Computed values

According to DFT-PBEsol, Hg₄SSeTe₂ [Amm2] has a frequency of the lowest Γ-point optical mode (negative values denote imaginary frequencies) of 16.04 cm⁻¹.
According to DFT-r2SCAN, Ge₂NiPdSi₂ [R3̄m] (in the CoNiGe₂Si₂ lattice) has a frequency of the lowest Γ-point optical mode (negative values denote imaginary frequencies) of 58.63 cm⁻¹.